Simulation summary

rev-vdW-DF2//r²SCAN+rVV10 run on Al(111) surface carrying 7.3 adsorbed hydrogen atoms per nm², with no termination before adsorption, reaction H(g) → H(surface), in-plane supercell area: 0.83 nm2 (remark: r2SCAN+rVV10 missed its lab check; a rebuilt layer, which a real surface needn't reach) finished: average reaction energy from zero to this coverage = -2.35 eV
RPBE//r²SCAN+rVV10 run on initially bare bixbyite In2O3(111), after adsorbing 2.3 H per nm², reaction 1/2 H2(g) → H(surface), 1.78 nm² cell (remark: not checked against measurements; electrons probably enter the slab's conduction band, so it's sensitive to the cell and method) finished: average reaction energy from zero to this coverage = -0.48 eV
RPBE//r²SCAN+rVV10 run on Pt(111) surface carrying 5.0 adsorbed oxygen atoms per nm², with no termination before adsorption, reaction O(g) → O(surface), in-plane supercell area: 0.80 nm2 (remark: r2SCAN+rVV10 missed its lab check; r2SCAN+rVV10's magnetism here may be an artefact) finished: average reaction energy from zero to this coverage = -3.52 eV
rev-vdW-DF2//r²SCAN+rVV10 run on initially clean Si(100)-p(2×2) with buckled dimers after adsorption of 8.5 Cl atoms per nm², reaction HCl(g) → Cl(surface) + 1/2 H2(g), in-plane supercell area: 1.18 nm2 (remark: r2SCAN+rVV10 missed its lab check on metals; a rebuilt layer, which a real surface needn't reach) finished: average reaction energy from zero to this coverage = -1.41 eV
r²SCAN+rVV10 run on Mo(110) surface carrying 14.3 adsorbed sulfur atoms per nm², with no termination before adsorption, reaction H2S(g) → S(surface) + H2(g), in-plane supercell area: 0.84 nm2 (remark: this method missed its lab check; a rebuilt layer, which a real surface needn't reach) finished: average reaction energy from zero to this coverage = -1.85 eV
RPBE//r²SCAN+rVV10 run on AlN(0001) surface with 3/4 ML NH2 and 1/4 ML NH3 atop Al, after substitution of F for 1.0 NH2 per nm², reaction NH2(surface) + HF(g) → F(surface) + NH3(g), in-plane supercell area: 1.00 nm2 (remark: not checked against measurements; the polar slab has an unscreened field) finished: average reaction energy from zero to this coverage = -1.93 eV
r²SCAN+rVV10 run on bare m-HfO2(001) in a rearranged geometry after 1:2 exchange of oxygen for bromine at 0.9 O sites/nm², reaction O(surface) + Br2(g) → 2 Br(surface) + 1/2 O2(g), in-plane supercell area: 1.05 nm2 (remark: not checked against measurements) finished: average reaction energy from zero to this coverage = -1.67 eV
RPBE//r²SCAN+rVV10 run on initially bare Cu(110), after adsorbing 2.8 S per nm², reaction S(g) → S(surface), 0.72 nm² cell (remark: r2SCAN+rVV10 missed its lab check) finished: average reaction energy from zero to this coverage = -4.31 eV
rev-vdW-DF2//r²SCAN+rVV10 run on α-quartz SiO2(0001) with a geminal silanol density of 9.7 nm⁻², after 9.7 nm⁻² of surface OH was swapped for F, reaction OH(surface) + HF(g) → F(surface) + H2O(g), in-plane supercell area: 1.44 nm2 (remark: not checked against measurements) finished: average reaction energy from zero to this coverage = -0.17 eV, incremental reaction energy, averaged from 6.3 per nm² up to this coverage = -0.19 eV
HSE06//r²SCAN+rVV10 run on F/NH-terminated β-Si3N4(0001) surface (6.0 F and 6.0 NH per nm²) after replacement of 2.7 N atoms per nm² with 3 F each, reaction N(surface) + 3 HF(g) → 3 F(surface) + NH3(g), in-plane supercell area: 1.50 nm2 (remark: not checked against measurements; a rebuilt layer, which a real surface needn't reach; this coverage is unstable against its neighbours, or a lower structure was missed) finished: average reaction energy from zero to this coverage = -1.95 eV, incremental reaction energy, averaged from 2.0 per nm² up to this coverage = -1.01 eV
RPBE//r²SCAN+rVV10 run on initially bare NiAl(110), after adsorbing 13.0 H per nm², reaction H(g) → H(surface), 0.92 nm² cell (remark: r2SCAN+rVV10 missed its lab check) finished: average reaction energy from zero to this coverage = -2.32 eV
RPBE//r²SCAN+rVV10 run on initially bare Ge(100), with buckled dimers (p(2×2)), after adsorbing 3.1 H per nm², reaction H(g) → H(surface), 1.28 nm² cell (remark: r2SCAN+rVV10 missed its lab check on metals) finished: average reaction energy from zero to this coverage = -2.64 eV
HSE06//r²SCAN+rVV10 run on Si0.5Ge0.5(100)-(2×1), with one H on each dimer atom, after replacing 3.3 H per nm² by I, reaction H(surface) + HI(g) → I(surface) + H2(g), 1.23 nm² cell (remark: r2SCAN+rVV10 missed its lab check on metals; one random arrangement of the alloy) finished: average reaction energy from zero to this coverage = -0.75 eV, incremental reaction energy, averaged from 1.6 per nm² up to this coverage = -0.72 eV
rev-vdW-DF2//r²SCAN+rVV10 run on fluorinated ZrO2(-111) (monoclinic, rearranged, with F) + 0.8 adsorbed HF per nm², reaction HF(g) → HF(surface, split or whole), in-plane supercell area: 1.33 nm2 (remark: not checked against measurements; a rebuilt layer, which a real surface needn't reach) finished: average reaction energy from zero to this coverage = -0.89 eV
HSE06//r²SCAN+rVV10 run on HBr/β-Ga2O3(010) (reconstructed, initially bare, HBr coverage 10.2 nm⁻²), reaction HBr(g) → HBr(surface, split or whole), in-plane supercell area: 1.37 nm2 (remark: not checked against measurements; a rebuilt layer, which a real surface needn't reach) finished: average reaction energy from zero to this coverage = -1.40 eV, incremental reaction energy, averaged from 7.3 per nm² up to this coverage = -0.63 eV
rev-vdW-DF2//r²SCAN+rVV10 run on initially bare TiN(100), after replacing 1.4 N per nm² by 3 Cl each, reaction N(surface) + 3 HCl(g) → 3 Cl(surface) + NH3(g), 0.71 nm² cell (remark: not checked against measurements) finished: average reaction energy from zero to this coverage = -3.25 eV
(RPA+rSE)@PBEsol//r²SCAN+rVV10 run on hydroxylated α-Al2O3(0001) with 15.3 bridging OH/nm², after substitution of 15.3 OH/nm² by Cl, reaction OH(surface) + HCl(g) → Cl(surface) + H2O(g), in-plane supercell area: 1.37 nm2 (remark: not checked against measurements; a rebuilt layer, which a real surface needn't reach) finished: average reaction energy from zero to this coverage = 0.64 eV
rev-vdW-DF2//r²SCAN+rVV10 run on initially bare wurtzite ZnO(10-10) after replacing 1.5 O per nm² by 2 Br apiece, reaction O(surface) + 2 HBr(g) → 2 Br(surface) + H2O(g), in-plane supercell area: 1.34 nm2 (remark: not checked against measurements) finished: average reaction energy from zero to this coverage = -2.51 eV, incremental reaction energy, averaged from 0.7 per nm² up to this coverage = -2.53 eV